{"compound": "LaF3(0001)", "system": "ligand transfer F* + AlCl(CH3)2 → CH3* + AlFCl(CH3), which hands CH3 to a top La atom (originally bonded to 9 F; already with 2 CH3 in place of as many F), 1.33 nm² cell", "method": "r²SCAN+rVV10", "remark": "this method missed its lab check on barriers; a higher saddle may lie on the way", "barrier height measured from the adsorbed state [eV]": 2.08, "energy of the transition state relative to the isolated reactants [eV]": 0.20, "energy barrier of the back reaction from the adsorbed products [eV]": 1.19}
{"compound": "Ta2N", "space_group": "P-31m, no. 162", "system": "beryllium impurity atoms dissolved, Δμi ≤ 0 and vacancy E_f ≥ 0 as the only bounds on the rich limits, no limits from other compounds", "method": "PBEsol on r²SCAN geometries", "remark": "the same calculation in r2SCAN missed its lab check", "equilibrium Ea for Ta-vacancy-assisted diffusion from the ground-state site, Ta-rich [eV]": 7.05, "equilibrium activation energy Q for diffusion via Ta vacancies in the N-rich limit, measured from its lowest-energy site [eV]": 4.11}
{"compound": "GaAs(100)-(2×2), ending in As dimers with one H each", "system": "recoil ejection of H from the surface, one trajectory with 3.245 eV imparted along the outward normal to the topmost atom, H, held to the surface by 1 H-As bond, 1.28 nm² surface cell at 0 K", "method": "r²SCAN molecular dynamics", "vertical rise Δz of H at 2.31 fs [Å]": 0.53, "vertical rise Δz of H at 5.51 fs [Å]": 1.05, "vertical rise Δz of H at 10.48 fs [Å]": 1.56, "vertical rise Δz of H at 17.6 fs [Å]": 2.06}
{"compound": "Mg/Nb co-substituted Pca2₁ HfO2 (Mg on 6.25% of cation sites, Nb on 12.5% of cation sites)", "system": "stress-free, one Hf26Nb4Mg2O64 SQS, homogeneous ferroelectric reversal, oxygen shifting across the cation planes via the Pbcm phase", "method": "HSE06 on r²SCAN+rVV10 geometries", "calculated band gap (at the transition state) [eV]": 4.03}